Computed values

c-silicon, divacancy, charge +1, spin 1/2, about C2h symmetry, nucleus: Si with 3 Si at 2.36 to 2.44 Å, 3.7 Å from the atom with the most spin, mean of 4 alike by DFT-HSE06 (remark: the ground state is unsure; not the lowest state that a search found) -> net spin on the atom (in its Voronoi cell) 0.009 electrons, net s spin on the atom (in its PAW sphere) 0.003 electrons, net p spin on the atom (in its PAW sphere) -0.002 electrons, net d spin on the atom (in its PAW sphere) 0.001 electrons